Q: What does r2SCAN+rVV10 give for Cd3HgSe2Te2 (space group #31)?
A: The formation energy is -0.50 eV/atom.

Q: What does r²SCAN give for La2O4Y (space group #166)?
A: The formation energy is -3.38 eV/atom.

Task: estimate the r²SCAN result for Na4Bi3TaO12 (space group R-3).
Answer: formation energy -1.66 eV/atom

Task: estimate the r²SCAN result for CaSi4Y3 (space group #59).
Answer: formation energy -0.82 eV/atom

Task: estimate the r²SCAN result for AlGeLaO6Sr (space group #216).
Answer: formation energy -3.05 eV/atom

Q: What does r²SCAN give for Hf3NiS6 (space group #141)?
A: The formation energy is -1.57 eV/atom.

Q: What does r²SCAN give for GeW7 (space group #129)?
A: The formation energy is 0.03 eV/atom.

Q: What does HSE06 give for Pd3Se (space group #63)?
A: The formation energy is -0.31 eV/atom.

Q: What does r2SCAN+U give for Ca10CoCr9O40 (space group #1)?
A: The formation energy is -2.33 eV/atom.

Q: What does r²SCAN give for CuMgAlO3 (space group R3m)?
A: The formation energy is -2.40 eV/atom.

Q: What does r²SCAN give for Re2Au5Al2Si2 (space group I4/mmm)?
A: The formation energy is -0.31 eV/atom.

Task: estimate the HSE06+D3 result for CaHfGe2Se6 (space group R3).
Answer: formation energy -1.02 eV/atom

Task: estimate the HSE06 result for CuMg2NiZn2 (space group #12).
Answer: formation energy -0.21 eV/atom

Q: What does PBEsol give for Hf3Pd4Zr4 (space group #129)?
A: The formation energy is -0.53 eV/atom.

Task: estimate the r²SCAN result for As25BaS10Sc35 (space group #25).
Answer: formation energy -1.73 eV/atom

Task: estimate the r²SCAN result for GeOTh (space group #47).
Answer: formation energy -2.38 eV/atom

Q: What does r2SCAN+rVV10 give for O26Re2Te5Zn4 (space group #148)?
A: The formation energy is -1.32 eV/atom.

Task: estimate the r²SCAN result for F24KRb3V4 (space group #148).
Answer: formation energy -3.11 eV/atom

Task: estimate the r²SCAN result for Mo2O8Zr (space group #126).
Answer: formation energy -2.52 eV/atom

Task: estimate the r²SCAN result for Ir15Mo5Os4 (space group #187).
Answer: formation energy -0.28 eV/atom

Task: estimate the r²SCAN result for Cu4ThZn (space group #216).
Answer: formation energy -0.17 eV/atom

Task: estimate the r2SCAN+rVV10 result for GeIn4STe3 (space group #205).
Answer: formation energy -0.43 eV/atom

Q: What does r2SCAN+U give for CuLiNd3O28S4SnTe4 (space group #1)?
A: The formation energy is -1.97 eV/atom.

Q: What does PBEsol give for C2Hf2NZr (space group #129)?
A: The formation energy is -1.32 eV/atom.